Computed values

Crystal & Symmetry & Case & experimental value & Functional & Formation enthalpy [eV per atom] \\
\hline
BaTaO3 & Pm-3m, No. 221 & - & - & r2SCAN & -3.14 \\
BiAs3O6 & P-1 & - & - & HSE06 & -1.16 \\
BiVO4 & I41/acd & - & - & r2SCAN & -2.09 \\
Sc3Ti13C14 & Pm-3m, No. 221 & - & - & r2SCAN & -0.85 \\
Sr2CoNbO6 & Fm-3m, No. 225 & - & - & r2SCAN & -2.77 \\
PtInSi4P3 & P1, No. 1 & - & - & PBEsol & -0.23 \\
double perovskite La2MgTiO6 & - & - & - & r2SCAN & -3.58 \\
Zr2MoC3 & P63/mmc, No. 194 & - & - & r2SCAN & -0.72 \\
Ba5In2Hf2O11F2 & I4/mmm & - & - & r2SCAN & -3.18 \\
CdBe4Te5 & Pmn21, No. 31 & - & - & r2SCAN & -0.45 \\
CrVO3 & Ibca, No. 73 & - & - & r²SCAN+U & -2.42 \\
ReMnB4 & Pmma, No. 51 & - & - & r2SCAN & -0.33 \\
Mg4HfSn4GeF30 & P1, No. 1 & - & - & r2SCAN & -3.18 \\
Sr27OTe26 & Fm-3m, No. 225 & without spin polarization & - & r2SCAN & -2.03 \\
Mg2In12Sn10PTe23 & Imm2, No. 44 & - & - & r2SCAN & -0.35 \\
Na2S2O7 & P-1, No. 2 & - & formation enthalpy = -1938 kJ/mol, or -1.826 eV/atom (298 K) & r2SCAN & -1.75 \\
ZrTa2AgN & P4/nmm, No. 129 & without spin polarization & - & r2SCAN & -0.65 \\
Mg2Cd15Al2Si6O32 & P-1, No. 2 & - & - & r2SCAN & -2.12 \\
CsTi2W8Si20N40 & Pm, No. 6 & - & - & r2SCAN & -1.14 \\
PaTi30C31 & R-3, No. 148 & - & - & r2SCAN & -0.93 \\
Mo2Si2Te7 & C2, No. 5 & - & - & r²SCAN+rVV10 & -0.19 \\
Li3As4O12 & P-1, No. 2 & - & - & r2SCAN & -1.48 \\
perovskite YCrO3 & - & - & - & r²SCAN+U & -3.23 \\
BeS & Cc, No. 9 & - & BeS (F-43m): formation enthalpy = -55.8 kcal/mol (298 K) & r2SCAN & -1.15 \\